Y2AgO2 (I4/mmm) by PBEsol -> elastic constant C33 124.4 GPa, elastic constant C44 19.03 GPa, Poisson's ratio (Hill average) 0.313, longitudinal speed of sound in a polycrystal 4.697 km/s, transverse speed of sound in a polycrystal 2.452 km/s, elastic Debye temperature 313.4 K
B6MgNb2 (P6/mmm, #191) by HSE06 -> elastic constant C33 486.1 GPa, elastic constant C44 243.9 GPa, Poisson's ratio (Hill average) 0.137, longitudinal speed of sound in a polycrystal 10.30 km/s, transverse speed of sound in a polycrystal 6.679 km/s, elastic Debye temperature 1046 K
RbLaO2 (R3m) by PBEsol -> elastic constant C33 111.7 GPa, elastic constant C44 4.74 GPa, Poisson's ratio (Hill average) 0.354
C2N2NbZr3 (P-6m2, #187) by PBEsol -> elastic constant C33 539.7 GPa, elastic constant C44 136.4 GPa, Poisson's ratio (Hill average) 0.249, longitudinal speed of sound in a polycrystal 8.065 km/s, transverse speed of sound in a polycrystal 4.665 km/s, elastic Debye temperature 677.3 K
Ag2BaLaZn2 (P-3m1, #164) by PBEsol -> elastic constant C33 48.77 GPa, elastic constant C44 15.18 GPa, Drude plasma energy (mean over directions) 4.040 eV, Drude plasma energy (in the basal plane) 4.633 eV, Drude plasma energy (along c) 2.460 eV, resistivity times mean free path, ρλ (mean over directions) 15.97 10⁻¹⁶ Ω m²
Na2O6SnTe (R3, #146) by PBEsol -> elastic constant C33 83.32 GPa, elastic constant C44 20.20 GPa, Poisson's ratio (Hill average) 0.294, longitudinal speed of sound in a polycrystal 4.963 km/s, transverse speed of sound in a polycrystal 2.681 km/s, elastic Debye temperature 377.1 K
BaFGeSc (P4/nmm, #129) by HSE06 -> elastic constant C33 49.57 GPa, elastic constant C44 20.16 GPa, Poisson's ratio (Hill average) 0.264, longitudinal speed of sound in a polycrystal 4.077 km/s, transverse speed of sound in a polycrystal 2.309 km/s, elastic Debye temperature 259.9 K
F6GaNaSn (P3, #143) by rVV10 -> elastic constant C33 35.50 GPa, elastic constant C44 13.21 GPa, Poisson's ratio (Hill average) 0.243, longitudinal speed of sound in a polycrystal 3.389 km/s, transverse speed of sound in a polycrystal 1.974 km/s, elastic Debye temperature 273.8 K